aminated monoclinic HfO2(001) surface with 3.8 NH2 and 3.8 OH groups per nm² (all in bridging sites), reaction C4H9S* → C4H8 + S* + H* at a full inhibitor layer of butanethiol (bound by BuSH + NH2* → C4H9S* + NH3; 3.8 per nm²), lateral cell area: 1.06 nm²
functional: HSE06-D3(BJ)//r2SCAN+rVV10
remark: r2SCAN+rVV10 missed its lab check on layers' densities and losses; other bonds change too; the slab has a lower form
reaction energy (to the adsorbed products): 1.73 eV
reaction energy (to the separated products): 2.26 eV
desorption energy of the gaseous product: 0.53 eV